Cu3CdTi4O12 (Im-3), at 300 K | DFT-r2SCAN | frequency below which heat is carried (50%): 182 cm-1 | frequency below which heat is carried (90%): 327 cm-1
BaZnTiSe4 (P4/nbm), at 600 K | r²SCAN+rVV10 | frequency below which heat is carried (50%): 34 cm-1 | frequency below which heat is carried (90%): 97 cm-1
V2O3F (Imma), at T = 300 K | r²SCAN+U | frequency below which heat is carried (50%): 106 cm-1 | frequency below which heat is carried (90%): 300 cm-1
SrSi(BO3)2 (R-3), at 600 K | DFT-r2SCAN | frequency below which heat is carried (50%): 95 cm-1 | frequency below which heat is carried (90%): 462 cm-1
Sr3LaRhO6 (R-3c), at 600 K | DFT-r2SCAN | frequency below which heat is carried (50%): 63 cm-1 | frequency below which heat is carried (90%): 214 cm-1
NaPr2OsO6 (P21/c), at 300 K | DFT-r2SCAN | frequency below which heat is carried (50%): 49 cm-1 | frequency below which heat is carried (90%): 117 cm-1
BaZn3Sn4O12 (Im-3), at T = 600 K | DFT-r2SCAN | frequency below which heat is carried (50%): 83 cm-1 | frequency below which heat is carried (90%): 237 cm-1
BaCoV2O8 (P-3), at 300 K | r²SCAN+U | frequency below which heat is carried (50%): 57 cm-1 | frequency below which heat is carried (90%): 361 cm-1
WMo (Fd-3m), at T = 600 K | DFT-r2SCAN | frequency below which heat is carried (50%): 109 cm-1 | frequency below which heat is carried (90%): 166 cm-1
Ga2GeS (I-42d), at T = 300 K | DFT-r2SCAN | frequency below which heat is carried (50%): 47 cm-1 | frequency below which heat is carried (90%): 114 cm-1
NiSi3P4 (I-42m), at T = 600 K | DFT-r2SCAN | frequency below which heat is carried (50%): 83 cm-1 | frequency below which heat is carried (90%): 189 cm-1
Zn2SeS (R3m), at T = 600 K | DFT-r2SCAN | frequency below which heat is carried (50%): 43 cm-1 | frequency below which heat is carried (90%): 92 cm-1
ZrSn2O6 (P-31m), at T = 300 K | DFT-r2SCAN | frequency below which heat is carried (50%): 81 cm-1 | frequency below which heat is carried (90%): 216 cm-1
double perovskite LiPr2OsO6, at T = 600 K | DFT-r2SCAN | frequency below which heat is carried (50%): 52 cm-1 | frequency below which heat is carried (90%): 137 cm-1
LaInO3 (P21/m), at 300 K | DFT-r2SCAN | frequency below which heat is carried (50%): 52 cm-1 | frequency below which heat is carried (90%): 150 cm-1
I2O5 (iodine(V) oxide) (P21/c), at T = 300 K | r²SCAN+rVV10 | frequency below which heat is carried (50%): 44 cm-1 | frequency below which heat is carried (90%): 294 cm-1
NdZnPO (R-3m), at 600 K | DFT-r2SCAN | frequency below which heat is carried (50%): 52 cm-1 | frequency below which heat is carried (90%): 120 cm-1
Sr2Zn2Sb2O (P63/mmc), at T = 300 K | DFT-r2SCAN | frequency below which heat is carried (50%): 57 cm-1 | frequency below which heat is carried (90%): 114 cm-1
Cr3Pt (Pm-3n), at T = 300 K | DFT-r2SCAN | frequency below which heat is carried (50%): 70 cm-1 | frequency below which heat is carried (90%): 222 cm-1
Cs2Rb2ZnBi2 (R-3m), at T = 300 K | r²SCAN+rVV10 | frequency below which heat is carried (50%): 18 cm-1 | frequency below which heat is carried (90%): 39 cm-1
Ruddlesden-Popper Ca4Ti3O10, at T = 300 K | DFT-r2SCAN | frequency below which heat is carried (50%): 100 cm-1 | frequency below which heat is carried (90%): 358 cm-1
Ca2MgBi2 (Cmc21), at T = 300 K | r²SCAN+rVV10 | frequency below which heat is carried (50%): 28 cm-1 | frequency below which heat is carried (90%): 77 cm-1
Nd2Fe2O3Se2 (I4/mmm), at 600 K | DFT-r2SCAN | frequency below which heat is carried (50%): 87 cm-1 | frequency below which heat is carried (90%): 406 cm-1
Heusler Co2MnGa, at T = 300 K | DFT-r2SCAN | frequency below which heat is carried (50%): 165 cm-1 | frequency below which heat is carried (90%): 233 cm-1